{"compound": "vapor-phase oxidative addition (OA) step Pt(CH₃)₂(CO)₂ + H₂ → PtH₂(CH₃)₂(CO)₂", "method": "ωB97X-D3(BJ)", "Hirshfeld charge of Pt in the first reactant [e]": 0.27, "d(H–H) of the reacting bond in the second reactant [Å]": 0.76, "Mayer bond order of the reacting H–H bond in the second reactant": 1.00}
{"compound": "gas-phase oxidative addition Pt(acac)2 + Si2H6 → Pt(SiH3)2(acac)2", "system": "acac: acetylacetonate", "method": "ωB97X-D3(BJ)", "Hirshfeld charge of Pt in the first reactant [e]": 0.34, "d(Si–Si) of the reacting bond in the second reactant [Å]": 2.33, "Mayer bond order of the reacting Si–Si bond in the second reactant": 0.95, "Hirshfeld stockholder charge on the Si atom where the second reactant reacts [e]": 0.2}
{"compound": "the gas-phase oxidative addition Pt(CH3)2 + HCl → PtH(CH3)2Cl", "method": "ωB97X-D3(BJ)", "Hirshfeld charge of Pt in the first reactant [e]": 0.17, "r(Cl-H) for the reacting bond of reactant 2 [Å]": 1.28, "MBO of the reacting Cl–H bond in reactant 2": 0.99, "Hirshfeld atomic charge q(Cl) in the second reactant [e]": -0.13}
{"compound": "gas-phase oxidative addition Pt(acac)2 + HCl → PtH(acac)2Cl", "system": "acac: acetylacetonate", "method": "ωB97X-D3(BJ)", "Hirshfeld charge of Pt in the first reactant [e]": 0.34, "r(Cl-H) for the reacting bond of reactant 2 [Å]": 1.28, "MBO of the reacting Cl–H bond in reactant 2": 0.99, "Hirshfeld atomic charge q(Cl) in the second reactant [e]": -0.13}
{"compound": "vapor-phase oxidative addition (OA) step Pt(CH₂CHCH₂)₂ + NH₃ → PtH(CH₂CHCH₂)₂(NH₂)", "method": "ωB97X-D3(BJ)", "Hirshfeld charge of Pt in the first reactant [e]": 0.27, "r(N-H) for the reacting bond of reactant 2 [Å]": 1.01, "MBO of the reacting N–H bond in reactant 2": 1.00, "Hirshfeld atomic charge q(N) in the second reactant [e]": -0.33}
{"compound": "the gas-phase oxidative addition Pt(CH3)2(cod) + H2O → PtH(CH3)2(cod)(OH)", "system": "cod: 1,5-cyclooctadiene", "method": "ωB97X-D3(BJ)", "Hirshfeld charge of Pt in the first reactant [e]": 0.36, "r(O-H) for the reacting bond of reactant 2 [Å]": 0.96, "MBO of the reacting O–H bond in reactant 2": 1.00, "Hirshfeld atomic charge q(O) in the second reactant [e]": -0.33}
{"compound": "vapor-phase oxidative addition (OA) step PtCl₂(CO) + Si₂H₆ → Pt(SiH₃)₂Cl₂(CO)", "method": "ωB97X-D3(BJ)", "Hirshfeld charge of Pt in the first reactant [e]": 0.41, "d(Si–Si) of the reacting bond in the second reactant [Å]": 2.33, "Mayer bond order of the reacting Si–Si bond in the second reactant": 0.95, "Hirshfeld stockholder charge on the Si atom where the second reactant reacts [e]": 0.2}
{"compound": "vapor-phase oxidative addition (OA) step PtCl₂(CO)₂ + HI → PtHCl₂I(CO)₂", "method": "ωB97X-D3(BJ)", "Hirshfeld charge of Pt in the first reactant [e]": 0.33, "r(I-H) for the reacting bond of reactant 2 [Å]": 1.61, "MBO of the reacting I–H bond in reactant 2": 0.99, "Hirshfeld atomic charge q(I) in the second reactant [e]": -0.06}
{"compound": "vapor-phase oxidative addition (OA) step Pt(CH₃)₂(CO) + Si₂H₆ → Pt(SiH₃)₂(CH₃)₂(CO)", "method": "ωB97X-D3(BJ)", "Hirshfeld charge of Pt in the first reactant [e]": 0.26, "d(Si–Si) of the reacting bond in the second reactant [Å]": 2.33, "Mayer bond order of the reacting Si–Si bond in the second reactant": 0.95, "Hirshfeld stockholder charge on the Si atom where the second reactant reacts [e]": 0.2}
{"compound": "vapor-phase oxidative addition (OA) step PtCl₂(CO)₂ + SiH₂Cl₂ → Pt(SiH₂Cl)Cl₃(CO)₂", "method": "ωB97X-D3(BJ)", "Hirshfeld charge of Pt in the first reactant [e]": 0.33, "r(Si-Cl) for the reacting bond of reactant 2 [Å]": 2.04, "MBO of the reacting Si–Cl bond in reactant 2": 1.18, "Hirshfeld atomic charge q(Si) in the second reactant [e]": 0.35}